Task: estimate the HSE06//r2SCAN+rVV10 result for the reaction NH2(surface) + 1/2 Br2(g) → Br(surface) + 1/2 N2(g) + H2(g) on (10$\bar{1}$0) surface of GaN, capped with one NH$_{2}$ per top-layer Ga and one H per top-layer N, in which 1.0 NH$_{2}$ per nm² have been replaced by Br (lateral cell area of 0.99 nm²) (remark: not checked against measurements).
Answer: mean reaction energy between zero coverage and this coverage -0.62 eV

Q: What does RPBE//r2SCAN+rVV10 give for the reaction O(g) → O(surface) on Ge(110), with one H on each top Ge atom, after adsorbing 4.4 O per nm² (1.36 nm² cell) (remark: r2SCAN+rVV10 missed its lab check on metals)?
A: The mean reaction energy between zero coverage and this coverage is -5.30 eV.